Computed values

## neutral hydrolysis of the Si-O bond of Si(C6H5)(OH)2-OSiH3 in water (cluster model of a low-k film or silane monolayer), 3 further explicit waters, in pure water, an alternative to the lowest path found, associative path
r²SCAN-D4/SMD//B3LYP-D4 results
remark: this method missed its lab check
maximum Gibbs energy rise from the reactants or any minimum to a later transition state at 25 °C: 76.3 kJ/mol

## aqueous cleavage of the B-N bond of B(NH2)2-NHB(NH2)2 (a cluster model of boron nitride) by water, 3 further explicit waters, in pure water, associative path
r²SCAN-D4/SMD//B3LYP-D4 results
remark: this method missed its lab check
maximum Gibbs energy rise from the reactants or any minimum to a later transition state at 25 °C: 82.5 kJ/mol
decadic logarithm of the Eyring–Polanyi rate per bond in s⁻¹ at 25 °C in neat water: -1.7

## aqueous cleavage of the Si-O bond of Si(CH3)(OH)2-OSiH3 (a cluster model of a low-k organosilicate) by water (helped by acetic acid), 3 further explicit waters, etchant at 1 mol/L, an alternative to the lowest path found, associative path
ωB97M-V/SMD//B3LYP-D4 results
remark: this method missed its lab check
maximum Gibbs energy rise from the reactants or any minimum to a later transition state at 25 °C: 97.6 kJ/mol

## aqueous cleavage of the Ge-Ge bond of Ge(OH)-Ge at a corner of a ten-atom cage cut from germanium and capped with H, as on a (111) face (a cluster model of germanium) by water, 3 further explicit waters, in pure water, an alternative to the lowest path found, direct path with no adduct
LC-ωPBE-D3(BJ)/SMD//B3LYP-D4 results
remark: this method missed its lab check; rough, as a constrained structure stands in for a saddle; ωB97M-V's barriers for Ge and SiGe are far above those from measured etch rates
maximum Gibbs energy rise from the reactants or any minimum to a later transition state at 25 °C: 163.2 kJ/mol

## the aqueous cleavage of the Si-O bond of SiH(SiH3)2-OH (a cluster model of silicon) by water (helped by H3PO4), 3 further explicit waters, etchant at 1 mol/L, associative path
PBE0-D3(BJ)/SMD//B3LYP-D4 results
remark: this method missed its lab check
maximum Gibbs energy rise from the reactants or any minimum to a later transition state at 25 °C: 63.7 kJ/mol
log10 of the pseudo-first-order Eyring rate constant per bond in s⁻¹ at 25 °C and 1 mol/L etchant: 1.6

## aqueous Ga-N scission with OH⁻ as the etching species (GaF2(H2O)-NHGa(OH)2(H2O) cluster for GaN), 3 further explicit waters, etchant at 1 mol/L, hydrolysis
ωB97M-V/C-PCM//B3LYP-D4 results
remark: this method missed its lab check; the metal has fewer neighbors than in many solids, so may react far more easily than its film; the metal may hold too few waters; ωB97M-V's barriers on metals are below measured ones; forms with a further bridge, which can be much lower, were left out
maximum Gibbs energy rise from the reactants or any minimum to a later transition state at 25 °C: 44.5 kJ/mol
log10 of the pseudo-first-order Eyring rate constant per bond in s⁻¹ at 25 °C and 1 mol/L etchant: 5.0

## O-O-bond-conserving cleavage of the Si-N bond of Si(OH)2F-NHSiH3 by anionic HO2⁻ in water (cluster model of silicon nitride), 3 further explicit waters, etchant at 1 mol/L, associative path
ωB97M-V/C-PCM//B3LYP-D4 results
remark: this method missed its lab check; ωB97M-V's Si-N barriers are far below those from measured etch rates
maximum Gibbs energy rise from the reactants or any minimum to a later transition state at 25 °C: 35.6 kJ/mol
log10 of the pseudo-first-order Eyring rate constant per bond in s⁻¹ at 25 °C and 1 mol/L etchant: 6.6

## Si-O bond-breaking step in wet etching of a silylated oxide or low-k film by aqueous HF2⁻ (cluster model SiH(CH3)2-OSiH3), 3 further explicit waters, etchant at 1 mol/L, associative path
DLPNO-CCSD(T)/CBS//B3LYP-D4 plus ωB97M-V/SMD solvation results
remark: this method missed its lab check
maximum Gibbs energy rise from the reactants or any minimum to a later transition state at 25 °C: 80.2 kJ/mol
log10 of the pseudo-first-order Eyring rate constant per bond in s⁻¹ at 25 °C and 1 mol/L etchant: -1.3

## the aqueous oxidation of the Si-Si bond of SiH2(SiH3)-SiH3 (a cluster model of silicon) by H2O2, 4 further explicit waters, etchant at 1 mol/L, multistep oxidation
ωB97M-V/SMD//B3LYP-D4 results
remark: this method missed its lab check
maximum Gibbs energy rise from the reactants or any minimum to a later transition state at 25 °C: 118.6 kJ/mol
log10 of the pseudo-first-order Eyring rate constant per bond in s⁻¹ at 25 °C and 1 mol/L etchant: -8.0
log k2 (Eyring, per bond, k2 in M⁻¹ s⁻¹, 25 °C, infinite dilution): -8.0

## the aqueous oxidation of the Si-Si bond of SiH2-Si on an edge of a ten-atom cage cut from silicon and capped with H, as on a (100) face (a cluster model of silicon) by peracetic acid with HF, 3 further explicit waters, etchant at 1 mol/L, its parts already together, an alternative to the lowest path found, one-step oxidation
ωB97M-V/C-PCM//B3LYP-D4 results
remark: this method missed its lab check
maximum Gibbs energy rise from the reactants or any minimum to a later transition state at 25 °C: 134.8 kJ/mol

## water attack on the B-N bond of the boron nitride model cluster B(NH2)(OH)-NHB(NH2)2, facilitated by H3PO4, in aqueous solution, 3 further explicit waters, etchant at 1 mol/L, associative path
ωB97M-V/SMD//B3LYP-D4 results
remark: this method missed its lab check; probably overstates the barrier, as another protonated group would leave first
maximum Gibbs energy rise from the reactants or any minimum to a later transition state at 25 °C: 35.5 kJ/mol
log10 of the pseudo-first-order Eyring rate constant per bond in s⁻¹ at 25 °C and 1 mol/L etchant: 6.6

## Si–O scission (cluster: Si(CH3)(OH)2-OSiH3, model for: low-k OSG, etchant: aq. HF2⁻), 1 further explicit water, etchant at 1 mol/L, associative path
LC-ωPBE-D3(BJ)/SMD//B3LYP-D4 results
remark: this method missed its lab check; with so few waters the barrier may be far off
maximum Gibbs energy rise from the reactants or any minimum to a later transition state at 25 °C: 62.0 kJ/mol
log10 of the pseudo-first-order Eyring rate constant per bond in s⁻¹ at 25 °C and 1 mol/L etchant: 1.9

## Si-H cleavage, SiH2(GeH3)-H cluster for SiGe, OH⁻ with N(CH3)4⁺, aqueous, 3 further explicit waters, etchant at 1 mol/L, its parts already together, an alternative to the lowest path found, associative path
ωB97M-V/C-PCM//B3LYP-D4 results
remark: this method missed its lab check
maximum Gibbs energy rise from the reactants or any minimum to a later transition state at 25 °C: 67.7 kJ/mol

## aqueous cleavage of the Ge-N bond of Ge(OH)3-NHGeH3 (a cluster model of germanium oxynitride) by H2O2 (keeping its O-O bond), 3 further explicit waters, etchant at 1 mol/L, an alternative to the lowest path found, associative path
LC-ωPBE-D3(BJ)/SMD//B3LYP-D4 results
remark: this method missed its lab check
maximum Gibbs energy rise from the reactants or any minimum to a later transition state at 25 °C: 68.1 kJ/mol

## aqueous cleavage of the Si-C bond of Si(OH)-CH2 at a corner of the cage Si4(CH2)6, whose other corners bear H (a cluster model of SiC) by acid hydrolysis with H3O⁺, 3 further explicit waters, etchant at 1 mol/L, dissociative path
r²SCAN-D4/SMD//B3LYP-D4 results
remark: this method missed its lab check; probably too high, as the hydronium must stay beside the bond
maximum Gibbs energy rise from the reactants or any minimum to a later transition state at 25 °C: 145.3 kJ/mol
log10 of the pseudo-first-order Eyring rate constant per bond in s⁻¹ at 25 °C and 1 mol/L etchant: -12.7

## the aqueous cleavage of the Si-H bond of Si(OSiH3)2(SiH3)-H (a cluster model of silicon's native oxide) by water (helped by H3PO4), 3 further explicit waters, etchant at 1 mol/L, an alternative to the lowest path found, associative path
r²SCAN-D4/SMD//B3LYP-D4 results
remark: this method missed its lab check
maximum Gibbs energy rise from the reactants or any minimum to a later transition state at 25 °C: 80.0 kJ/mol

## acidic Ti–N hydrolysis of TiF3-NH2 (oxidized Ti nitride surface cluster) with H3O⁺(aq), 3 further explicit waters, etchant at 1 mol/L, hydrolysis
DLPNO-CCSD(T)/CBS//B3LYP-D4 plus ωB97M-V/SMD solvation results
remark: this method missed its lab check; the metal has fewer neighbors than in many solids, so may react far more easily than its film; the metal may hold too few waters; ωB97M-V's barriers on metals are below measured ones
maximum Gibbs energy rise from the reactants or any minimum to a later transition state at 25 °C: 64.0 kJ/mol
log10 of the pseudo-first-order Eyring rate constant per bond in s⁻¹ at 25 °C and 1 mol/L etchant: 1.6

## H3O⁺ acid hydrolysis of the Si-H bond in Si(SiH3)(OH)2-H in aqueous solution (Si cluster model), 3 further explicit waters, etchant at 1 mol/L, direct path with no adduct
LC-ωPBE-D3(BJ)/SMD//B3LYP-D4 results
remark: this method missed its lab check; probably too high, as the hydronium must stay beside the bond
maximum Gibbs energy rise from the reactants or any minimum to a later transition state at 25 °C: 115.4 kJ/mol
log10 of the pseudo-first-order Eyring rate constant per bond in s⁻¹ at 25 °C and 1 mol/L etchant: -7.4

## SiH(OH)2-SiH3 + HF + H3O⁺ (aqueous Si–Si cleavage, Si cluster model), 3 further explicit waters, etchant at 1 mol/L, its parts already together, associative path
ωB97M-V/SMD//B3LYP-D4 results
remark: this method missed its lab check
maximum Gibbs energy rise from the reactants or any minimum to a later transition state at 25 °C: 97.4 kJ/mol
per-bond log10 TST rate (rate in s⁻¹) for 1 M preassociated etchant at T = 25 °C: -4.3

## aqueous cleavage of the Sn-O bond of Sn(OH)3-OIn(OH)2(H2O) (a cluster model of an oxide of In, Ga, Zn or Sn, such as IGZO or ITO) by acid hydrolysis with H3O⁺, 3 further explicit waters, etchant at 1 mol/L, hydrolysis
ωB97M-V/C-PCM//B3LYP-D4 results
remark: this method missed its lab check; the metal has fewer neighbors than in many solids, so may react far more easily than its film; the metal may hold too few waters; ωB97M-V's barriers on metals are below measured ones; forms with a further bridge, which can be much lower, were left out
maximum Gibbs energy rise from the reactants or any minimum to a later transition state at 25 °C: 53.6 kJ/mol
log10 of the pseudo-first-order Eyring rate constant per bond in s⁻¹ at 25 °C and 1 mol/L etchant: 3.4

## aqueous Si-N bond-breaking etch reaction between two HF molecules and the Si(NHSiH3)(NH2)2-NHSiH3 cluster model of SiN_x, 3 further explicit waters, etchant at 1 mol/L, its parts already together, associative path
ωB97M-V/SMD//B3LYP-D4 results
remark: this method missed its lab check; probably overstates the barrier, as another protonated group would leave first; ωB97M-V's Si-N barriers are far below those from measured etch rates
maximum Gibbs energy rise from the reactants or any minimum to a later transition state at 25 °C: 45.0 kJ/mol
per-bond log10 TST rate (rate in s⁻¹) for 1 M preassociated etchant at T = 25 °C: 4.9

## aqueous oxidation of the Si-H bond of SiH2(CH3)-H (a cluster model of hydrogen-rich SiC or SiCO) by peracetic acid, 3 further explicit waters, etchant at 1 mol/L, an alternative to the lowest path found, one-step oxidation
ωB97M-V/C-PCM//B3LYP-D4 results
remark: this method missed its lab check
maximum Gibbs energy rise from the reactants or any minimum to a later transition state at 25 °C: 156.6 kJ/mol

## aqueous Ge-O scission with HF2⁻ as the etching species (GeF3-OGe(OH)3 cluster for GeO2), 3 further explicit waters, etchant at 1 mol/L, associative path
PBE0-D3(BJ)/SMD//B3LYP-D4 results
remark: this method missed its lab check
largest free energy barrier at 25 °C measured from the reactants or any preceding on- or off-pathway minimum: 44.9 kJ/mol
log10 of the pseudo-first-order Eyring rate constant per bond in s⁻¹ at 25 °C and 1 mol/L etchant: 4.9

## the aqueous cleavage of the Si-N bond of SiF3-N(SiH3)2 (a cluster model of silicon nitride) by H3PO4, no further explicit waters, etchant at 1 mol/L, associative path
LC-ωPBE-D3(BJ)/SMD//B3LYP-D4 results
remark: this method missed its lab check; ωB97M-V's Si-N barriers are far below those from measured etch rates
maximum Gibbs energy rise from the reactants or any minimum to a later transition state at 25 °C: 35.0 kJ/mol
log10 of the pseudo-first-order Eyring rate constant per bond in s⁻¹ at 25 °C and 1 mol/L etchant: 6.7

## Si-O bond hydrolysis of Si(OH)3-OH with H3PO4 assistance in aqueous medium, 3 further explicit waters, etchant at 1 mol/L, a second alternative to the lowest path found, associative path
LC-ωPBE-D3(BJ)/SMD//B3LYP-D4 results
remark: this method missed its lab check
maximum Gibbs energy rise from the reactants or any minimum to a later transition state at 25 °C: 77.4 kJ/mol

## neutral Si–O bond hydrolysis in SiF3–OSi(OH)3 (SiO2 cluster model) in water, no further explicit waters, etchant at 1 mol/L, associative path
LC-ωPBE-D3(BJ)/SMD//B3LYP-D4 results
remark: this method missed its lab check
maximum Gibbs energy rise from the reactants or any minimum to a later transition state at 25 °C: 112.6 kJ/mol
decadic logarithm of the Eyring–Polanyi rate per bond in s⁻¹ at 25 °C in neat water: -6.9

## the aqueous cleavage of the Si-O bond of SiF-O at a corner of the cube Si8O12, whose other corners bear H (a cluster model of SiO2) by water (helped by H3PO4), 3 further explicit waters, etchant at 1 mol/L, associative path
LC-ωPBE-D3(BJ)/SMD//B3LYP-D4 results
remark: this method missed its lab check
maximum Gibbs energy rise from the reactants or any minimum to a later transition state at 25 °C: 67.9 kJ/mol
log10 of the pseudo-first-order Eyring rate constant per bond in s⁻¹ at 25 °C and 1 mol/L etchant: 0.9

## NH3-mediated W–O bond scission in the WO3 model cluster WO2(OH)-OWO2OH in water, 3 further explicit waters, etchant at 1 mol/L, a path on which the metal first binds the new group
PBE0-D3(BJ)/SMD//B3LYP-D4 results
remark: this method missed its lab check; the metal has fewer neighbors than in many solids, so may react far more easily than its film; the metal may hold too few waters; ωB97M-V's barriers on metals are below measured ones; forms with a further bridge, which can be much lower, were left out
maximum Gibbs energy rise from the reactants or any minimum to a later transition state at 25 °C: 65.3 kJ/mol
log10 of the pseudo-first-order Eyring rate constant per bond in s⁻¹ at 25 °C and 1 mol/L etchant: 1.3

## aqueous cleavage of the Ti-N bond of Ti(OOH)(OH)2-NHTi(OH)3 (a cluster model of titanium nitride in peroxide) by HCl, 3 further explicit waters, etchant at 1 mol/L, its parts already together, a path on which the metal first binds the new group
ωB97M-V/C-PCM//B3LYP-D4 results
remark: this method missed its lab check; rough, as its top isn't a saddle; the metal has fewer neighbors than in many solids, so may react far more easily than its film; the metal may hold too few waters; ωB97M-V's barriers on metals are below measured ones; forms with a further bridge, which can be much lower, were left out
maximum Gibbs energy rise from the reactants or any minimum to a later transition state at 25 °C: 65.1 kJ/mol
per-bond log10 TST rate (rate in s⁻¹) for 1 M preassociated etchant at T = 25 °C: 1.4

## aqueous-phase Sn–O bond breaking by the HF2⁻ anion in tin silicate modeled by the Sn(OH)3-OSi(OH)3 cluster, 3 further explicit waters, etchant at 1 mol/L, a path on which the metal first binds the new group
ωB97M-V/C-PCM//B3LYP-D4 results
remark: this method missed its lab check; the metal has fewer neighbors than in many solids, so may react far more easily than its film; the metal may hold too few waters; ωB97M-V's barriers on metals are below measured ones; forms with a further bridge, which can be much lower, were left out
maximum Gibbs energy rise from the reactants or any minimum to a later transition state at 25 °C: 48.3 kJ/mol
log10 of the pseudo-first-order Eyring rate constant per bond in s⁻¹ at 25 °C and 1 mol/L etchant: 4.3

## aqueous cleavage of the Si-O bond of Si(OH)3-OSO2OH (a cluster model of SiO2 in sulfuric acid) by OH⁻ with N(CH3)4⁺, 3 further explicit waters, etchant at 1 mol/L, its parts already together, associative path
LC-ωPBE-D3(BJ)/SMD//B3LYP-D4 results
remark: this method missed its lab check; rough, as its top isn't a saddle
maximum Gibbs energy rise from the reactants or any minimum to a later transition state at 25 °C: 41.3 kJ/mol
per-bond log10 TST rate (rate in s⁻¹) for 1 M preassociated etchant at T = 25 °C: 5.6

## Si-Si bond oxidation by HOCl in water (silicon cluster model Si(SiH3)(OH)2-SiH3), 3 further explicit waters, etchant at 1 mol/L, an alternative to the lowest path found, multistep oxidation
PBE0-D3(BJ)/SMD//B3LYP-D4 results
remark: this method missed its lab check; only the oxidant's O transfer was searched, and its Cl transfer may be much faster
maximum Gibbs energy rise from the reactants or any minimum to a later transition state at 25 °C: 73.7 kJ/mol